Simulation summary

When α-CdP2(100)/orthorhombic InGaN2(010) [wurtzite (10-10)] is calculated with r²SCAN+rVV10 with HSE06 band edges, the valence band offset ΔE_v (positive if lower in InGaN2) is 0.43 eV and the conduction band offset ΔE_c (positive if lower in InGaN2) is 0.95 eV.
We ran DFT (r2SCAN) on V3Ca on amorphous HfO2 (remark: a learned potential made the glass) and found that its electrode work function (WF) after interface cleavage is 2.982 eV and its work of adhesion W_ad for rigid separation is 2.959 J m⁻².